Calculated properties

At the PET-MAD-S 1.6+D3(BJ) (machine-learned potential) level, an atomically thin sheet of InS (indium monosulfide) in P6$_3$/mmc (2 layers thick) shows an energy of cleavage of 0.32 J m-2. According to GGA-PBEsol, Na2TaNbO6 in C2 has a hole effective mass (harmonic mean over directions) of 2.386 m0.